r2SCAN+rVV10 predicts that a cubic platinum(100)/trigonal Ag$_2$BaS$_2$(10$\bar{1}$1) junction, coincidence cell 2 (remark: this method failed a lab check: work of separation) has a work of separation of 1.72 J/m2.
HSE06 + spin-orbit coupling predicts that the interface of Ga$_{0.5}$In$_{0.5}$Sb with aluminum antimonide, coherently strained to (001)-oriented In$_{0.25}$Al$_{0.75}$Sb has a CBO (AlSb relative to Ga0.5In0.5Sb) of 0.644 eV, a VBO (Ga0.5In0.5Sb relative to AlSb) of 0.456 eV, a calculated band gap E$_g$ of Ga0.5In0.5Sb of 0.271 eV and a calculated band gap E$_g$ of AlSb of 1.37 eV.
r2SCAN+rVV10 with HSE06 band edges predicts that tetragonal CuBS$_2$(101) contacted by tetragonal titanium trialuminide (112) (remark: this method failed a lab check: a barrier's change between two metals on one substrate) has a φ$_{Bn}$ of 1.54 eV and a φ$_{Bp}$ of 1.19 eV.
r2SCAN with HSE06 band edges gives a rhodium contact to indium phosphide (100) (remark: this method failed a lab check: a barrier's change between two contacts on one III–V crystal; this method failed a lab check: a barrier's change between two nitrides or other such compounds on Si or Ge) a φ$_{Bn}$ of 0.413 eV and a φ$_{Bp}$ of 0.923 eV. Experiment gives Rh on InP a Schottky barrier for holes of 0.31 eV (in air).
r2SCAN+rVV10 predicts that a rhombohedral bismuth(0001)/orthorhombic YGe(001) junction has a work of separation of 0.858 J/m2, a minimum interfacial distance of 2.99 Å and a work function of Bi minus that of YGe of 0.909 eV.
r2SCAN+rVV10 gives Ni6GeSi in P4/mmm a work of adhesion to Cu(111) (r2SCAN+rVV10) of 3.85 J/m2, an interfacial energy γ with the copper (111) surface calculated using r2SCAN+rVV10 of 0.33 J/m2 and a W$_{ad}$/W$_{coh}$ with Cu(111) (r²SCAN+rVV10) of 1.034.
r2SCAN+rVV10 predicts that a tetragonal platinum manganese (001)/cubic strontium titanate (100) junction has a minimum interfacial distance of 1.98 Å.
HSE06 with r2SCAN's spin-orbit shift predicts that Sb$_2$Te$_2$Se/tungsten diselenide bilayer has a calculated band gap E$_g$ of WSe$_2$ of 1.72 eV and a calculated band gap E$_g$ of Sb$_2$Te$_2$Se of 0.762 eV.
r2SCAN+rVV10 predicts that a cubic aluminum antimonide (100)/cubic tetracalcium trialuminate (100) junction has a work of separation of 1.09 J/m2, a minimum interfacial distance of 1.74 Å and an interfacial dipole of 2.23 eV.
r2SCAN+rVV10 predicts that a rhombohedral LiPb(01$\bar{1}$2)/cubic zinc selenide (110) junction has a minimum interfacial distance of 2.55 Å and an interfacial dipole of -0.686 eV.
r2SCAN+rVV10 predicts that P-6m2 TaN(11-20) on R-3m Ba3P2O8(0001) (remark: this method failed a lab check: work of separation) has a work of separation of 1.29 J/m2.
r2SCAN+rVV10 predicts that a monoclinic bismuth oxide (010)/monoclinic calcium dialuminate (110) junction has a work of separation of 1.57 J/m2, a minimum interfacial distance of 1.75 Å and an interfacial dipole of 0.159 eV.
r2SCAN+rVV10 predicts that CaO3 in Aea2 has a magnetic moment per atom of 0.00 Bohr magnetons per atom.
r2SCAN+rVV10 with HSE06 band edges predicts that tin disulfide/In2Se3-tet bilayer (remark: this method failed a lab check: barrier for holes) has a VBO (In$_2$Se$_3$-tet relative to SnS$_2$) of 1.86 eV.
r2SCAN+rVV10 with HSE06 band edges predicts that the tetragonal Ca$_4$P$_2$O(001)/monoclinic gadolinium niobate (110) interface (remark: 4f levels left out) has a VBO (Ca$_4$P$_2$O relative to GdNbO$_4$) of 4.30 eV and a CBO (Ca$_4$P$_2$O relative to GdNbO$_4$) of 1.15 eV.
r²SCAN predicts that a Hf$_5$Si$_3$ contact to silicon(111) has an interfacial energy σ of 1.06 J/m2.
r2SCAN+rVV10 with HSE06 band edges gives BN on GeSe (remark: this method failed a lab check: barrier for holes) a VBO (GeSe relative to BN) of 1.76 eV.
r2SCAN+rVV10 predicts that an orthorhombic BaSiN$_2$(010)/cubic silicon(110) junction has a work of separation of 0.577 J/m2, a minimum interfacial distance of 3.53 Å and an interfacial dipole of -3.54 eV.
r2SCAN+rVV10 with HSE06 band edges gives the monoclinic barium bismuthate (111)/tetragonal InGaSb$_2$(112) [zincblende (110)] interface a VBO (BaBiO$_3$ relative to InGaSb$_2$) of -1.01 eV and a CBO (BaBiO$_3$ relative to InGaSb$_2$) of -0.536 eV.
r2SCAN+rVV10 predicts that Pm-3m CoAl(110) on Fm-3m TaN(100), fit 2 has a work of separation of 2.84 J/m2, a minimum interfacial distance of 1.93 Å and a work function of CoAl minus that of TaN of 1.85 eV.
r2SCAN+rVV10 with HSE06 band edges gives P42/nmc HgI2(001) on F-43m GaAs(110) a VBO (HgI$_2$ relative to GaAs) of -1.12 eV and a CBO (HgI$_2$ relative to GaAs) of -0.659 eV.
r²SCAN predicts that Zr$_3$TiN in C2/m, No. 12 (remark: the crystal is unstable) has an energy released on reaction with solid magnesium of 0.30 eV per Mg atom.
r2SCAN+rVV10 gives a cubic titanium nitride (100)/orthorhombic potassium peroxide (010) junction (remark: this method failed a lab check: work of separation) a work of separation of 0.381 J/m2.
r2SCAN+rVV10 with HSE06 band edges predicts that Fm-3m NdTe(100) on R-3m NaTmS2(10-14) (remark: this method failed a lab check: a barrier's change between two metals on one substrate; 4f levels left out) has a φ$_{Bn}$ of 0.420 eV and a φ$_{Bp}$ of 2.75 eV.